With PBEsol ΔSCF on HSE06 geometries, we obtain for a Ge atom (bonded to 1 F at 1.73 Å, 2 O at 1.75 Å and 1 Ge at 2.43 Å; bonded to the added F; 0.9 Å into the amorphous GeO2 from the interface) at a Ge dangling bond (backed by two O and one Ge) with added F (charge 0; 1.7 Å into the amorphous GeO2 from the interface) in a stack of (001)Ge/GeO2 structure (model no. 2) (remark: atoms' shifts narrowly missed their lab check; one small model of the interface; includes this model's interface dipole) a core-level Ge 2p binding-energy shift (relative to the mean line inside the Ge without the defect) of 1.08 eV, an initial-state part of the Ge 2p shift (relative to the mean line inside the Ge without the defect) of -0.11 eV and a final-state (screening) part of the Ge 2p shift (relative to the mean line inside the Ge without the defect) of 1.19 eV.
Calculations on a vacant O site complexed with F substituting for O (Va_O–F_O) in alpha-quartz GeO2 [P3121] (charge +1, atom: Ge with 3 O at 1.74 to 2.04 Å and 1 Ge at 2.48 Å, part of the defect) with HSE06 ΔSCF on r²SCAN geometries (remark: such values missed their lab check) yield a core-level Ge 2p binding-energy shift (relative to the perfect crystal) of 0.98 eV.
Calculations on a Ge atom (bonded to 3 Si at 2.40 to 2.69 Å and 1 Ge at 2.45 Å; 3.5 Å from the defect's centre; 4.7 Å into the Si0.5Ge0.5 from the interface) at a Ge vacancy (charge -2; 2.1 Å into the Si0.5Ge0.5 from the interface) in a stack of coherently strained Si0.5Ge0.5 on (001) silicon with HSE06 ΔSCF (remark: atoms' shifts narrowly missed their lab check; one small model of the interface) yield a core-level Ge 2p binding-energy shift (relative to the same atom without the defect) of -0.88 eV.
Calculations on Ge substituting for Si complexed with a C-on-Si antisite defect (Ge_Si–C_Si) in 4H-SiC [P63mc] (4H polytype, charge 0, on the Si site with 4 C at 1.89 to 1.90 Å and the Si site with 4 C at 1.88 to 1.89 Å, atom: Ge with 4 C at 1.94 to 2.00 Å, part of the defect) with r²SCAN ΔSCF (remark: such values missed their lab check) yield a core-level Ge 2p binding-energy shift (relative to Ge on Si's site at charge 0) of -0.04 eV, an initial-state part of the Ge 2p shift (relative to Ge on Si's site at charge 0) of -0.02 eV and a final-state (screening) part of the Ge 2p shift (relative to Ge on Si's site at charge 0) of -0.02 eV.
With r²SCAN ΔSCF, we obtain for Ge substituting for Ga complexed with As substituting for N (Ge_Ga–As_N) in α-GaN (charge +1, atom: Ge with 3 N at 1.88 Å and 1 As at 2.24 Å, part of the defect) (remark: such values missed their lab check) a core-level Ge 2p binding-energy shift (relative to Ge on Ga's site at charge +1) of -0.36 eV, an initial-state part of the Ge 2p shift (relative to Ge on Ga's site at charge +1) of -0.13 eV and a final-state (screening) part of the Ge 2p shift (relative to Ge on Ga's site at charge +1) of -0.23 eV.
Calculations on B on Ge's site next to Sb on Si's site in zinc-blende SiGe [F-43m] (an ordered alloy, charge 0, atom: Ge with 3 Si at 2.39 to 2.40 Å and 1 Sb at 2.64 Å, 2.6 Å from the defect) with r²SCAN ΔSCF (remark: such values missed their lab check; one k-point can split like atoms by about 0.3 eV) yield a core-level Ge 2p binding-energy shift (relative to the perfect crystal) of 0.22 eV, an initial-state part of the Ge 2p shift (relative to the perfect crystal) of 0.26 eV and a final-state (screening) part of the Ge 2p shift (relative to the perfect crystal) of -0.04 eV.